Calculated properties

| Compound | Symmetry | System | Method | Remark | Result | measured |
|---|---|---|---|---|---|---|
| cubic ScHfW₄ | F4̄3m, No. 216 | - | HISS | - | DOS within ~0.2 eV of E_F 0.625 states/eV per atom | - |
| Nb2AsP | Cm | - | DFT (LDA) | - | average volume per atom 16.1 Å³ per atom | - |
| tetragonal MgCdRh₂N₂ | P4/mmm, No. 123 | - | hybrid DFT (HSE06) | - | average volume per atom 13.6 Å³ per atom | - |
| alpha-quartz silica | P3₂21, No. 154 | - | r²SCAN+D3(BJ)-ATM | - | enthalpy of formation -3.04 eV atom⁻¹ | formation enthalpy = -910.94 kJ/mol (alpha quartz) |
| tetragonal Sr₃BeN₂O | P4/mmm, No. 123 | on the lattice of Ca3BeN2O | hybrid DFT (HSE06) | - | calculated lowest direct bandgap 2.272 eV | - |
| tetragonal rubidium tellurate | I4/mmm, No. 139 | - | hybrid DFT (HSE06) | - | calculated lowest direct bandgap 3.797 eV; direction-averaged hole mass m_h (harmonic mean) 2.252 mₑ; Hill shear modulus 37.12 GPa; E_Hill 91.37 GPa; elastic stiffness coefficient c11 193.1 GPa; elastic stiffness coefficient c12 28.56 GPa | - |
| orthorhombic Pb₂Nb₂O₇ | Cmc2₁, No. 36 | - | DFT (PBEsol) | without LO-TO splitting | highest optical phonon frequency at Γ 836 1/cm | - |
| orthorhombic Zn₅STe₄ | Imm2, No. 44 | - | SCAN+rVV10 | doubtful: the cell isn't fully relaxed | calculated band-gap energy 1.36 eV | - |
| tetragonal Hf₃TaCN₃ | P4/mmm, No. 123 | - | BEEF-vdW | - | DOS within ~0.2 eV of E_F 0.320 states/eV per atom | - |
| rhombohedral Zr₂PdAl₃ | R3̄m, No. 166 | - | r²SCAN+D3(BJ) | - | enthalpy of formation -0.76 eV atom⁻¹ | - |
| orthorhombic La₂YSc | Pmmm, No. 47 | - | DFT (PBEsol) | doubtful: it relaxed to a cell whose proportions differ from the given one's by over 8% | lowest zone-centre optic mode frequency (negative when imaginary) 58.95 1/cm; electron-phonon coupling strength λ 0.550; 300 K electron mean free path 3.407 nm | - |
| rhombohedral LaAuGe₂ | R3̄m, No. 166 | - | DFT (r2SCAN) | - | lowest zone-centre optic mode frequency (negative when imaginary) 93.31 1/cm; phonon contribution to the basal-plane electrical resistivity at 300 K 26.22 μΩ·cm; phonon-limited resistivity along the c axis at 300 K 35.49 μΩ·cm; electron-phonon coupling strength λ 0.251; 300 K electron mean free path 12.98 nm | - |